crystal & case & theory & remark & ionization energy [eV] \\
\hline
ScInSe2Te & sheet & revPBE & doubtful & 5.0 \\
ZrSSe & nanosheet & r2SCAN & - & 6.1 \\
Ge$_{2}$SiP$_{3}$ & nanosheet & HSE06@PBE & - & 6.1 \\
GeTe (germanium(II) telluride) & nanosheet, biaxial strain ε$_{∥}$ = -1% & r2SCAN & - & 4.2 \\
GeBi$_{2}$Te$_{4}$ & nanosheet & WC & doubtful & 4.6 \\
Sb2OTe2 & sheet, +1.5% biaxial strain in its plane & PBE+D3(BJ) & - & 4.7 \\
WMoO6 & sheet & PBE & doubtful & 8.1 \\
MoTe$_{2}$ (molybdenum(IV) telluride) & nanosheet, +4.5% in-plane uniaxial strain perpendicular to the shortest lattice vector & HSE06@PBE & - & 5.0 \\
RbI (rubidium iodide) & nanosheet & LDA & - & 5.6 \\
BiScSe$_{2}$Te & nanosheet & PBEsol & - & 5.9 \\
ScSbSTe$_{2}$ & nanosheet & HSEsol & doubtful: the step to a band edge, which was taken from another method's bands, may not hold here & 5.3 \\
PtZrSnSe$_{6}$ & nanosheet, fixed HfZrSnSe$_{6}$ cell & PBEsol & - & 5.8 \\